First-principles data

Q: What does r²SCAN+rVV10 give for GaRhTe3 (R3m, rhombohedral)?
A: The volume is 27.6 Å³ per atom.

Q: What does HSE give for Tl2CaSe2 (Ibam)?
A: The calculated band gap is 1.71 eV.

Q: What does r²SCAN+rVV10 give for TlGeCl3 (Pna21, orthorhombic)?
A: The volume is 28.6 Å³ per atom.

Q: What does r²SCAN give for the (100) surface of LiCuSi2B12 (C2/m)?
A: The surface energy is 2.24 J/m².

Q: What does r²SCAN give for ordered In0.5Ga0.5Te (R3m, rhombohedral)?
A: The bulk modulus is 17 GPa.

Q: What does r²SCAN+U give for the Vac_O^× defect in CoTi4(PO4)6 (R-3, rhombohedral)?
A: The change of the net moment by a vacancy is 0.00 μB.

Q: What does GGA-PBEsol give for PbSn3(PO4)4 (P21, monoclinic)?
A: The shear modulus is 38 GPa and the Young's modulus is 92 GPa.

Q: What does r²SCAN+rVV10 give for OsPt3Sb3As3Te2 (P21)?
A: The energy above competing phases is 53 meV/atom and the cohesive energy is 4.51 eV/atom.

Q: What does r²SCAN give for Cu4Sc5Zr10N20 (C2/m) (remark: the magnetic order is undecided)?
A: The largest atomic moment is 0.14 μB, the magnetisation is 0.02 T and the size of the spin polarisation at Fermi level is 59 %.

Q: What does r²SCAN give for a (10-10) slab of Ru14B9 (P-6, hexagonal)?
A: The surface energy is 3.12 J/m².

Task: estimate the r²SCAN result for Th3InN (Pm-3m, cubic).
Answer: density 10.92 g/cm³, energy above competing phases 22 meV/atom, cohesive energy 5.84 eV/atom and states at Fermi level 0.87 per eV per atom

Q: What does r²SCAN give for a (0 0 1) slab of FeRh2Zn (P4/mmm, tetragonal)?
A: The surface energy is 2.03 J/m².

Task: estimate the r²SCAN+rVV10 result for a (0 0 1) slab of PbBi5O7(NO3)4F (P1, triclinic).
Answer: semilocal ionisation energy 8.34 eV and semilocal electron affinity 6.68 eV

Task: estimate the r²SCAN result for a (1 0 0) slab of CaRh2B2 (Fddd, orthorhombic).
Answer: surface energy 1.79 J/m²

Q: What does r²SCAN give for ScCuSb (P-6m2, hexagonal)?
A: The density is 6.44 g/cm³, the energy above competing phases is 72 meV/atom, the cohesive energy is 4.16 eV/atom and the states at Fermi level is 0.22 per eV per atom.

Task: estimate the r²SCAN result for Ca3Mg2WSi2O12 (I41/acd, tetragonal).
Answer: formation energy -3.06 eV per atom

Q: What does GGA-PBEsol give for a (0 0 1) slab of Sc6HfZr2 (Amm2, orthorhombic)?
A: The surface energy is 1.36 J/m².

Task: estimate the r²SCAN result for the Vac_Mg^× defect in MgTiSi2Te6 (R3, rhombohedral).
Answer: change of the net moment by a vacancy 0.00 μB

Q: What does r²SCAN give for a (0001) slab of V2Ag6C (R-3m, rhombohedral)?
A: The work function is 4.30 eV.

Q: What does r²SCAN give for Nb8Fe13Si3 (P-3m1)?
A: The shear modulus is 103 GPa and the Young's modulus is 261 GPa.

Task: estimate the r²SCAN+U result for a (3 1 0) slab of MgNiIr5CdB2 (Cmmm, orthorhombic) (no spin).
Answer: surface energy 1.92 J/m²

Q: What does r²SCAN give for NbRuAs (Pnma, orthorhombic)?
A: The shear modulus is 93 GPa and the Young's modulus is 247 GPa.

Q: What does HSE give for BaTiN2 (P21/c, monoclinic)?
A: The calculated least direct gap is 2.56 eV and the calculated band gap with spin-orbit coupling is 2.56 eV.

Task: estimate the r²SCAN+rVV10 result for Ge(SeO4)2 (P-3, trigonal).
Answer: density-of-states mass of the electrons 0.52 mₑ, density-of-states mass of the holes 7.07 mₑ, electrons' least distance to the next band, among the states near their edge 1.76 eV, electron mass in the lightest direction 0.53 mₑ, electron mass in the heaviest direction 0.53 mₑ and distance from the electrons' edge to the other spin's 0.00 eV